First-principles data

formula & symmetry & method & splitting of the top two valence bands [eV] \\
\hline
pyrite-type SnN$_2$ & - & r2SCAN & 0.00 \\
Sr$_4$Te$_2$SeS & P2/m, #10 & r2SCAN+rVV10 & 0.00 \\
SrAcGaS$_4$ & P2$_1$/m, #11 & r2SCAN+rVV10 & 0.26 \\
Y2AgAuSe4 & P-6m2 & r2SCAN+rVV10 & 0.00 \\